Computed values

Task: estimate the GGA-PBE result for trigonal GaInSb₂ (space group P3m1).
Answer: lattice parameter along the a axis 4.533 Å, lattice constant c 7.476 Å, crystallographic density Dx 5.343 g/cm^3, mean nearest-neighbor separation 2.745 Å and average distance from In to its 4 nearest neighbors 2.835 Å

Q: What does rVV10 give for orthorhombic Ge₂STe (space group Pmc2₁)?
A: The lattice parameter along the a axis is 4.001 Å, the unit-cell parameter b is 4.628 Å, the lattice constant c is 11.45 Å, the crystallographic density Dx is 4.779 g/cm^3, the mean nearest-neighbor separation is 2.553 Å and the average distance from Te to its 3 nearest neighbors is 2.813 Å.